First-principles data

crystal & space group & theory & result \\
\hline
TlReO₄ & I4₁/amd & DFT-r2SCAN & formation energy per atom -1.63 eV/atom \\
Bi₄Ru₃O₁₂ & I-43d & DFT-r2SCAN & atomic volume 15.9 Å³ per atom \\
Nb3Mo3Te8 & R3 & r2SCAN+rVV10 & atomic volume 26.4 Å³ per atom \\
Ta₃O₇I & Cmcm & DFT-r2SCAN & formation energy per atom -2.80 eV/atom \\